Q: What does r2SCAN on r2SCAN+rVV10 geometries give for the reaction Si-CH3 + H2 → Si-H + CH4 of one molecule with one Si-CH3 bond in OSG network (SiCOH) of composition Si27C18O45H54 with 1.5 silicon atoms per CH3 group (one bond selected for low E_TS, r = 1.83 Å, θ(Si–C–X) = 110°/111°/113°, nearest neighbors of attacked Si: 3 O and 1 C, of leaving C: 3 H and 1 Si) (remark: barely checked against measurements; the glass is a bond-switching model; other bonds change too; probably about 0.2 eV too low, to judge by coupled cluster on molecules)?
A: The E(TS) − E(free molecule) − E(empty glass) is 2.91 eV and the E_TS − E(lowest state of the molecule beside the bond) is 2.87 eV.

Task: estimate the HSE06 on r2SCAN+rVV10 geometries result for a suspended 5-cation-layer-thick membrane cut parallel to the (010) plane of polar orthorhombic HfO2 (Pmn2_1) (indexed with a = 3.4 Å, b = 5.1 Å, c = 3.8 Å, no adsorbates) (remark: not checked against measurements; the k-mesh can miss a band edge).
Answer: bulk-based electron affinity of the surface with the higher vacuum level 3.26 eV and E_ea relative to the bulk conduction-band edge (face with the lower vacuum energy) 2.55 eV

Task: estimate the DFT (r2SCAN) result for a Zn atom (bonded to 4 O; 3.28 Å from the defect) at an O vacancy (charge +2; the missing O was bonded to 2 In and 2 Zn; nearest metals In at 1.6 Å, Zn at 2.8 Å, In at 2.8 Å, Zn at 3.2 Å and Zn at 3.2 Å) in amorphous In-Zn oxide (In:Zn = 1:3) (remark: not checked against measurements; a learned potential made the glass; includes a lasting rearrangement of the glass; without the cell's charged background, about 0.2 eV higher per unit of positive charge; with the core hole its sign may differ).
Answer: initial-state ΔBE(Zn 1s) vs. the Zn mean in the defect-free film 0.42 eV and initial-state Zn 1s core-level binding energy shift relative to the same atom in the defect-free structure 0.23 eV

Task: estimate the r2SCAN+rVV10 result for wurtzite AlN with Zn on 16.7% of the cation sites and Si on 16.7% of the cation sites ((0001) film at -3% biaxial strain, one quasi-random Al32Zn8Si8N48 cell).
Answer: effective coordination of N atoms 3.7 and average bond distance of N to its bonded neighbors 1.841 Å

Q: What does r2SCAN+rVV10 on rev-vdW-DF2 geometries give for an ordered monolayer of the phosphonic acid C11H25O3P (R-PO(OH)2 → RPO3H* + ½ H2, R = undecyl) on clean tungsten (110) surface (3.54 × 10¹⁴ molecules/cm², 1 per cell) (remark: this kind of calculation missed its lab check; such changes were mostly too negative)?
A: The work function shift relative to the uncoated surface is -2.18 eV.

Q: What does r2SCAN + Boltzmann transport with a constant mean free path give for BaMg4Si3 (P4/mmm) (r2SCAN-optimized geometry) (remark: not checked against measurements)?
A: The transverse Lorentz-force magnetoresistance Δρ/ρ (mean over three axes, B × MFP = 100 T nm) is 3.8 %, the transverse Lorentz-force magnetoresistance Δρ/ρ (mean over three axes, B × MFP = 1000 T nm) is 120 %, the orbital Δρ/ρ (B ∥ I, three-axis average, Bℓ = 100 T nm) is 0.83 % and the orbital Δρ/ρ (B ∥ I, three-axis average, Bℓ = 1000 T nm) is 5.1 %.

Q: What does rev-vdW-DF2 give for the reaction Ru(MeCp)* + O* → Ru(cyclo[C(CH2)CHCHCHCH])* + OH* on Ru(0001) (remark: this method missed its lab check; no saddle was found on the path)?
A: The E_a along the proposed path (from separately adsorbed reactants) is 1.52 eV.

Task: estimate the rev-vdW-DF2//PBE0-D3(BJ) result for the gas-phase reaction Ta2(CH3O)10 → 2 Ta(CH3O)5 (remark: not checked against measurements).
Answer: ΔH_diss at 298 K 131.8 kJ/mol

Q: What does PBEsol + harmonic transition-state theory on rescaled r2SCAN geometries and vibrations give for oxygen diffusing interstitially in Mo3Si (Pm-3n) (remark: not checked against measurements)?
A: The common logarithm of the diffusion constant in m² s⁻¹ at 100 °C is -16.9, the common logarithm of the diffusion constant in m² s⁻¹ at 400 °C is -12.3, the common logarithm of the diffusion constant in m² s⁻¹ at 800 °C is -10.2, the activation energy for diffusion from the Arrhenius slope at 400 °C is 0.76 eV and the common logarithm of the diffusion frequency factor D₀ in m²/s at 400 °C is -6.6.

Q: What does r2SCAN-D4//ωB97X-D3(BJ) give for the gas-phase dissociation Ta(NtBu)(NH2)3 → Ta(NtBu)(NH2)2 + NH2 (remark: not checked against measurements)?
A: The energy required to break the bond at T = 0 K is 4.27 eV.

Q: What does r2SCAN-D4//PBE0-D3(BJ) give for the gas-phase reaction SiH3N(C(CH3)(NCH3))(CH3) → HMe-amd + SiH2 (HMe-amd: N,N'-dimethylacetamidine) (remark: the same calculation in ωB97M-V missed its lab check on main-group barriers; the saddle lies below the separated products)?
A: The enthalpy barrier at 298 K for one step is 123.8 kJ/mol.

Task: estimate the LAK result for Ca2Os3B5 (C2) (crystal structure from r²SCAN, cell edges b, c, a in order of increasing length).
Answer: mean Fermi velocity v_F 3.59 ×10⁵ m/s

Task: estimate the HSE06 on r2SCAN geometries result for an O atom (bonded to 4 In at 2.08 to 2.37 Å) in amorphous In-Ga-Zn oxide (In:Ga:Zn = 10:1:1) (defect-free, quenched sample 3) (remark: such values missed their lab check; a learned potential made the glass; the sign means little, as η is near 1).
Answer: ¹⁷O quadrupolar coupling constant C_Q 2.88 MHz

Q: What does DLPNO-CCSD(T)/CBS//B3LYP-D4 plus ωB97M-V/SMD solvation give for the aqueous reaction H2O2 + GeH(OH)(GeH3)2 → H2O + Ge(OH)2(GeH3)2 (undissociated molecules at 1 mol/L in pure water, no explicit solvent) (remark: checked against only a few measurements)?
A: The change in Gibbs energy on reaction at 25 °C is -385.4 kJ/mol.

Task: estimate the B2GP-PLYP-D3(BJ)//ωB97X-D3(BJ) result for gaseous RuOF4 (name: tetrafluorooxoruthenium) (remark: not checked against measurements; a ground state's spin is unsure).
Answer: EA_adiab 4.16 eV and first VDE of the corresponding monoanion 4.38 eV

Q: What does ωB97X-D3(BJ) give for gaseous MoH(O)(SiH3O)F2?
A: The electric dipole magnitude is 3.13 D.

Q: What does DD-r2SCAN give for Ca on Al's site in α-Al2O3 (R-3c) (in its lowest form at each charge) (remark: not checked against measurements)?
A: The relaxation volume in charge state 0 is 12.5 Å^3.

Q: What does PBEsol (partly with r2SCAN force constants) + T-matrix and Boltzmann transport give for sodium substituting for silicon (Na_Si) in beta-Si3N4 (q = -3, defect density 1×10²⁰ cm⁻³, without phonon-carrier scattering, orientational average) (remark: the same calculation in r2SCAN missed its lab check on dopants that give free carriers; the defect's scattering is probably a little low; this method makes the pure crystal's conductivity far too high)?
A: The excess thermal resistivity at room temperature is 13 m K/kW.

Task: estimate the r2SCAN+rVV10 result for an orthorhombic (Pca2_1) Hf0.5Zr0.5O2(001) ferroelectric capacitor with N-terminated WN(0001) electrodes at zero bias (8 cation planes thick, ordered alloy, NiAs-type WN strained to fit the film, abrupt single-domain model, polarization counted from cubic fluorite, planes counted from the interface that the polarization points away from) (remark: not checked against measurements; the electrode is strained by up to 7.2%; the relaxation didn't fully converge; an electrode reconstructed).
Answer: out-of-plane polar off-centering of cations relative to anions in cation plane 2 0.38 Å, out-of-plane polar off-centering of cations relative to anions in cation plane 3 0.38 Å, out-of-plane polar off-centering of cations relative to anions in cation plane 4 0.38 Å, out-of-plane polar off-centering of cations relative to anions in cation plane 5 0.39 Å, out-of-plane polar off-centering of cations relative to anions in cation plane 6 0.40 Å and out-of-plane polar off-centering of cations relative to anions in cation plane 7 0.40 Å

Task: estimate the HSE06 on r2SCAN geometries result for an O atom (bonded to 4 In; 3.71 Å from the defect) at interstitial H (charge -1; as H on metal; nearest metals In at 1.8 Å, In at 2.0 Å, In at 2.2 Å, In at 3.0 Å and In at 3.4 Å) in In2O3 (amorphous) (remark: such values missed their lab check; a learned potential made the glass; usually not the lowest form at this charge; includes a lasting rearrangement of the glass).
Answer: ¹⁷O quadrupolar coupling constant C_Q -2.96 MHz

Q: What does RPBE on rescaled r2SCAN geometries give for a freestanding 3.1 nm (111) film of Au (Fm-3m) (13-layer slab)?
A: The density of states at the Fermi level is 0.303 states/(eV atom).

Task: estimate the r2SCAN+rVV10 result for the Mg-for-Al and O-for-N co-substitution pair at the (10-10) 180° domain wall of wurtzite-structure AlN ((10-10) IDB*, defect charge q = 0, sites (0.333, 0.667, 0) and (0.333, 0.667, -0.5) referred to the non-polar parent structure, wall area per defect 93 Å²) (remark: not checked against measurements).
Answer: defect–wall interaction energy, with attraction counted as positive -0.029 eV and energy difference between the two domains (absolute value) 0.510 eV

Q: What does DFT (LDA) give for calcium- and hafnium-codoped wurtzite AlN, with 4.17% and 4.17% of cation sites occupied, respectively (0 GPa, Al44Ca2Hf2N48 quasirandom supercell, single configuration, one polar domain) (remark: not checked against measurements)?
A: The elastic modulus C11 is 357 GPa, the elastic modulus C12 is 145 GPa, the elastic modulus C13 is 121 GPa, the elastic modulus C33 is 314 GPa and the elastic modulus C44 is 106 GPa.

Q: What does RPBE//r2SCAN+rVV10 give for the removal of one surface atom as SiF4(g) on α-cristobalite SiO2(101) precovered with 4.9 F/nm², with 1.2 O/nm² each then replaced by 2 F (surface area of 1.63 nm² per cell) (remark: not checked against measurements; an upper bound)?
A: The energy cost of removal at the easiest site found, with any ligands abstracted from the surface is 1.28 eV.